[DFT (r2SCAN)] AlCuO8W2 (space group P2/c): mean Bader charge (Cu) = 1.04 e, mean Bader charge (Al) = 2.60 e, mean Bader charge (W) = 3.05 e, mean Bader charge (O) = -1.22 e
[r2SCAN+U] F8Fr3Mo (space group I-42m): effective density of valence states at 300 K = 1.1e+21 per cm³, distance to the next valence band of its spin = 1.50 eV, distance to the valence top of the other spin = 1.59 eV